## LiNdGe (space group No. 189)
HSE06 results
intrinsic carrier concentration at room temperature: 6.4e+18 cm⁻³
intrinsic carrier concentration at 600 K: 2.7e+19 cm⁻³
intrinsic carrier concentration at 900 K: 6.8e+19 cm⁻³

## Hf2Ni2AlSb (space group No. 122)
r2SCAN with spin–orbit coupling results
remark: The undoped crystal's own electrons and holes change the coefficient by 10 μV/K or more up to 10¹⁹ per cm³ at 600 K and up to 10²⁰ at 900 K, and the second set's often at heavier doping and lower temperature too. Those values, of which some even have their sign reversed, hang on the gap, and on giving electrons and holes the same relaxation time. HSE06 gives these bands a gap of 0.59 eV
intrinsic carrier concentration at room temperature: 5.7e+14 cm⁻³
intrinsic carrier concentration at 600 K: 7.8e+17 cm⁻³
intrinsic carrier concentration at 900 K: 1.2e+19 cm⁻³

## sulvanite-type Cu3TaSe4 (space group P-43m)
r2SCAN with spin–orbit coupling results
intrinsic carrier concentration at 900 K: 6.7e+15 cm⁻³

## PdS2 (space group C2/m)
r2SCAN with spin–orbit coupling results
remark: The undoped crystal's own electrons and holes change the coefficient by 10 μV/K or more up to 10¹⁹ per cm³ at 300 K, up to 10²⁰ at 600 K and up to 10²⁰ at 900 K, and the second set's often at heavier doping and lower temperature too. Those values, of which some even have their sign reversed, hang on the gap, and on giving electrons and holes the same relaxation time. r2SCAN usually makes a gap too narrow. HSE06 gives these bands a gap of 0.84 eV
intrinsic carrier concentration at room temperature: 1.4e+18 cm⁻³
intrinsic carrier concentration at 600 K: 2.4e+19 cm⁻³
intrinsic carrier concentration at 900 K: 8.6e+19 cm⁻³

## Bi3SbS6 (space group No. 11)
HSE06 with spin–orbit coupling results
intrinsic carrier concentration at 600 K: 1.5e+15 cm⁻³
intrinsic carrier concentration at 900 K: 1.4e+17 cm⁻³

## In3AlSb4 (space group No. 215)
HSE06 with spin–orbit coupling results
intrinsic carrier concentration at 600 K: 1.5e+16 cm⁻³
intrinsic carrier concentration at 900 K: 2.3e+17 cm⁻³

## CuAlTeSe (space group I212121)
r2SCAN with spin–orbit coupling results
remark: The undoped crystal's own electrons and holes change the coefficient by 10 μV/K or more up to 10¹⁸ per cm³ at 900 K, and the second set's often at heavier doping and lower temperature too. Those values hang on the gap, and on giving electrons and holes the same relaxation time. r2SCAN usually makes a gap too narrow. HSE06 gives these bands a gap of 1.70 eV
intrinsic carrier concentration at 600 K: 4.9e+14 cm⁻³
intrinsic carrier concentration at 900 K: 4.2e+16 cm⁻³

## Ag2Ga2SeS3 (space group C2)
r2SCAN with spin–orbit coupling results
intrinsic carrier concentration at 900 K: 9.5e+15 cm⁻³

## ZrTiSe4 (space group No. 10)
HSE06 with spin–orbit coupling results
intrinsic carrier concentration at room temperature: 1.1e+17 cm⁻³
intrinsic carrier concentration at 600 K: 4.2e+18 cm⁻³
intrinsic carrier concentration at 900 K: 2.2e+19 cm⁻³

## pyrite-type SiAs2 (space group Pa-3)
r2SCAN with spin–orbit coupling results
remark: The undoped crystal's own electrons and holes change the coefficient by 10 μV/K or more up to 10²¹ per cm³ at 300 K, up to 10²¹ at 600 K and up to 10²¹ at 900 K, and the second set's often at heavier doping and lower temperature too. Those values hang on the overlap, and on giving electrons and holes the same relaxation time. r2SCAN can close a real gap. HSE06 gives these bands no gap
intrinsic carrier concentration at room temperature: 8.8e+20 cm⁻³
intrinsic carrier concentration at 600 K: 9e+20 cm⁻³
intrinsic carrier concentration at 900 K: 9.5e+20 cm⁻³

## Bi2MgTe4 (space group No. 166)
HSE06 with spin–orbit coupling results
intrinsic carrier concentration at room temperature: 9e+15 cm⁻³
intrinsic carrier concentration at 600 K: 9e+17 cm⁻³
intrinsic carrier concentration at 900 K: 6e+18 cm⁻³

## OsPS (space group No. 14)
r2SCAN with spin–orbit coupling results
remark: The undoped crystal's own electrons and holes change the coefficient by 10 μV/K or more up to 10¹⁹ per cm³ at 900 K, and the second set's often at heavier doping and lower temperature too. Those values hang on the gap, and on giving electrons and holes the same relaxation time. r2SCAN usually makes a gap too narrow. HSE06 gives these bands a gap of 1.56 eV
intrinsic carrier concentration at 600 K: 2e+16 cm⁻³
intrinsic carrier concentration at 900 K: 1.1e+18 cm⁻³

## K2AuBi (space group No. 63)
r2SCAN with spin–orbit coupling results
remark: The undoped crystal's own electrons and holes change the coefficient by 10 μV/K or more up to 10¹⁸ per cm³ at 900 K, and the second set's often at heavier doping and lower temperature too. Those values hang on the gap, and on giving electrons and holes the same relaxation time. r2SCAN usually makes a gap too narrow. HSE06 gives these bands a gap of 1.28 eV
intrinsic carrier concentration at 600 K: 3.3e+15 cm⁻³
intrinsic carrier concentration at 900 K: 2.3e+17 cm⁻³

## BaCaMgAs2 (space group No. 36)
HSE06 with spin–orbit coupling results
intrinsic carrier concentration at 600 K: 2.7e+14 cm⁻³
intrinsic carrier concentration at 900 K: 2.7e+16 cm⁻³

## Cu2CdSiTeS3 (space group Cm)
r2SCAN with spin–orbit coupling results
remark: The undoped crystal's own electrons and holes change the coefficient by 10 μV/K or more up to 10¹⁸ per cm³ at 900 K, and the second set's often at heavier doping and lower temperature too. Those values hang on the gap, and on giving electrons and holes the same relaxation time. r2SCAN usually makes a gap too narrow. HSE06 gives these bands a gap of 1.70 eV
intrinsic carrier concentration at 600 K: 2.5e+15 cm⁻³
intrinsic carrier concentration at 900 K: 1.4e+17 cm⁻³

## Sr3AlSb3 (space group Cmce)
r2SCAN with spin–orbit coupling results
remark: The undoped crystal's own electrons and holes change the coefficient by 10 μV/K or more up to 10¹⁹ per cm³ at 900 K, and the second set's often at heavier doping and lower temperature too. Those values hang on the gap, and on giving electrons and holes the same relaxation time. r2SCAN usually makes a gap too narrow. HSE06 gives these bands a gap of 0.83 eV
intrinsic carrier concentration at room temperature: 3.4e+13 cm⁻³
intrinsic carrier concentration at 600 K: 6.7e+16 cm⁻³
intrinsic carrier concentration at 900 K: 1.3e+18 cm⁻³

## tin monosulfide (space group No. 2)
HSE06 with spin–orbit coupling results
intrinsic carrier concentration at 600 K: 1.6e+15 cm⁻³
intrinsic carrier concentration at 900 K: 8.3e+16 cm⁻³

## ScAs3S6 (space group No. 11)
r2SCAN with spin–orbit coupling results
remark: The undoped crystal's own electrons and holes change the coefficient by 10 μV/K or more up to 10¹⁸ per cm³ at 600 K and up to 10¹⁹ at 900 K, and the second set's often at heavier doping and lower temperature too. Those values, of which some even have their sign reversed, hang on the gap, and on giving electrons and holes the same relaxation time. r2SCAN usually makes a gap too narrow. HSE06 gives these bands a gap of 1.25 eV
intrinsic carrier concentration at 600 K: 6.5e+16 cm⁻³
intrinsic carrier concentration at 900 K: 1.3e+18 cm⁻³

## Sc2O2Se (space group P63/mmc)
r2SCAN with spin–orbit coupling results
intrinsic carrier concentration at 900 K: 2.5e+16 cm⁻³

## Pt2S3 (space group R-3m)
r2SCAN with spin–orbit coupling results
remark: The undoped crystal's own electrons and holes change the coefficient by 10 μV/K or more up to 10²¹ per cm³ at 300 K, up to 10²¹ at 600 K and up to 10²¹ at 900 K, and the second set's often at heavier doping and lower temperature too. Those values hang on the overlap, and on giving electrons and holes the same relaxation time. r2SCAN can close a real gap. HSE06 gives these bands no gap
intrinsic carrier concentration at room temperature: 4.7e+21 cm⁻³
intrinsic carrier concentration at 600 K: 4.7e+21 cm⁻³
intrinsic carrier concentration at 900 K: 4.7e+21 cm⁻³

## RhSnTe (space group No. 14)
HSE06 with spin–orbit coupling results
intrinsic carrier concentration at room temperature: 6.4e+14 cm⁻³
intrinsic carrier concentration at 600 K: 3.8e+17 cm⁻³
intrinsic carrier concentration at 900 K: 5.2e+18 cm⁻³

## Ge7Si9 (space group No. 6)
r2SCAN with spin–orbit coupling results
remark: The undoped crystal's own electrons and holes change the coefficient by 10 μV/K or more up to 10¹⁸ per cm³ at 600 K and up to 10¹⁹ at 900 K, and the second set's often at heavier doping and lower temperature too. Those values hang on the gap, and on giving electrons and holes the same relaxation time. r2SCAN usually makes a gap too narrow. HSE06 gives these bands a gap of 0.95 eV
intrinsic carrier concentration at room temperature: 6.2e+13 cm⁻³
intrinsic carrier concentration at 600 K: 9.8e+16 cm⁻³
intrinsic carrier concentration at 900 K: 1.6e+18 cm⁻³

## W3MoSe8 (space group No. 187)
HSE06 with spin–orbit coupling results
intrinsic carrier concentration at 600 K: 3.3e+14 cm⁻³
intrinsic carrier concentration at 900 K: 4.8e+16 cm⁻³

## AuGeAs (space group C2)
r2SCAN with spin–orbit coupling results
remark: The undoped crystal's own electrons and holes change the coefficient by 10 μV/K or more up to 10¹⁹ per cm³ at 600 K and up to 10²⁰ at 900 K, and the second set's often at heavier doping and lower temperature too. Those values hang on the gap, and on giving electrons and holes the same relaxation time. r2SCAN usually makes a gap too narrow. HSE06 gives these bands a gap of 0.46 eV
intrinsic carrier concentration at room temperature: 3.8e+16 cm⁻³
intrinsic carrier concentration at 600 K: 2.2e+18 cm⁻³
intrinsic carrier concentration at 900 K: 1.4e+19 cm⁻³